Computed values

diffusion of the pair of substitutional C and a vacancy on Si sites along the (131) twin boundary in C54 TiSi2, with a the shortest axis and c the longest
functional: GGA-PBEsol
remark: not checked against measurements
segregation energy from the same defect in bulk TiSi2 (negative if bound): -1.49 eV